First-principles data

Calculations on Pca2₁ HfO2 with 12.5% Ta on cation sites and 6.25% N on anion sites (mechanically free, single Hf28Ta4O60N4 SQS, monodomain, long axis as 1, polarization as 3, sign of P taken from the fluorite reference) with PBEsol (remark: not checked against measurements) yield an elastic constant C44 of 90 GPa, an elastic constant C55 of 93 GPa and an elastic constant C66 of 133 GPa.

With r2SCAN, we obtain for the polar o-phase of Hf0.5Zr0.5O2 (space group Pca2_1) doped with Nb at 12.5% of cation sites and charge-balanced by vacancies on 3.12% of cation sites (mechanically free, single Zr14Hf13Nb4O64 SQS, monodomain, long axis as 1, polarization as 3, sign of P taken from the fluorite reference) (remark: not checked against measurements) an elastic constant C44 of 79 GPa, an elastic constant C55 of 76 GPa and an elastic constant C66 of 115 GPa.